Simulation summary

With revPBE, we obtain for In2AgNi in Fm-3m a density of states within about 0.2 eV of the Fermi level of 0.274 states/eV per atom and a mean Fermi velocity of 10.06 10⁵ m/s.